DFT-r2SCAN gives Sc4CuZn2Ga (R-3m, No. 166) a Cu-site V_zz of 0.62 ×10²¹ V/m², an electric field gradient asymmetry η at the copper nucleus of 0.00, an unsigned quadrupole coupling constant (QCC) of Cu of 3.30 MHz, a highest-frequency Cu NQR line of 1.65 MHz, a Zn-site V_zz of 0.35 ×10²¹ V/m² and an electric field gradient asymmetry η at the zinc nucleus of 0.00.
r2SCAN+rVV10 predicts that AgSe6Br2 (P-1, No. 2) has a calculated electronic band gap of 0.00 eV.